First-principles data

RPBE//rev-vdW-DF2 predicts that N2H4 on Ru(10-15) + 2.4 Me-amd/nm² precoverage (1.69 nm² cell, Me-amd: N,N'-dimethylacetamidinate) (remark: the same calculation in rev-vdW-DF2 missed its lab check on clean surfaces; the clean surface's cell may differ in width) has a ΔE_ads relative to the clean surface (positive = weaker adsorption) of 0.91 eV.